DFT results

Calculations on monoclinic S5Se3Sn4 (Pm, no. 6) (Pm order with 54% unlike pairs) with MACE-MPA-0+D3(BJ) (machine-learned potential) yield an energy relative to the Pm ordering with 50% unlike pairs of 0.505 meV atom⁻¹. With LDA, we obtain for monoclinic As3Ga2In (Pm, no. 6) (Pm order with 44% unlike pairs) an energy relative to the Pm ordering with 50% unlike pairs of -1.985 meV atom⁻¹.